Calculated properties

| formula | symmetry | experiment | functional | remark | formation energy [eV/atom] |
|---|---|---|---|---|---|
| Mo4Co3Ni5Sn4 | P-43m | - | r2SCAN meta-GGA | doubtful: it includes the strain energy of another functional's geometry | 0.19 |
| Mo4S3Se4Te | P3m1 | - | rev-vdW-DF2 | - | -0.74 |
| GeSSe | P3m1, No. 156 | - | PET-MAD-S 1.6 (machine-learned potential) | doubtful: it includes the strain energy of another functional's geometry | -0.20 |
| Cs2Pd2PtS4 | Fmmm | - | GGA-PBEsol | - | -0.80 |
| CSi₇ | Pm, No. 6 | - | GGA-PBEsol | doubtful: it includes the strain energy of another functional's geometry | 0.14 |
| Ta5NbV2C8 | P2/m | - | r2SCAN meta-GGA | - | -0.66 |
| KBiRu2O6 | Imm2 | - | vdW-DF-C09 | doubtful: it includes the strain energy of another functional's geometry | -1.42 |
| Nb₄WC₅ | R3̄m, No. 166 | - | GGA-PBEsol | doubtful: it includes the strain energy of another functional's geometry | -0.49 |
| PtSTe | P6̄m2, No. 187 | - | rev-vdW-DF2 | - | 0.00 |
| 3C-silicon carbide | F4̄3m, No. 216 | formation enthalpy -65.3 kJ/mol (β, cubic, 298 K) | WC | - | -0.26 |
| HfVN₂ | P6̄m2, No. 187 | - | SCAN | doubtful: it includes the strain energy of another functional's geometry | -1.45 |
| AlBN₂ | Cm, No. 8 | - | PET-OMAD-S (machine-learned potential) | doubtful: it includes the strain energy of another functional's geometry | -1.03 |
| Pb2Ru2O5 | P4/mmm | - | GGA-PBEsol | - | -0.85 |
| α-silver orthovanadate | - | - | PBE+U | - | -1.25 |
| ScCu2 | I4/mmm | - | r2SCAN meta-GGA | - | -0.25 |
| WMoRuO₉ | P4mm, No. 99 | - | GGA-PBE | doubtful: it includes the strain energy of another functional's geometry | -1.55 |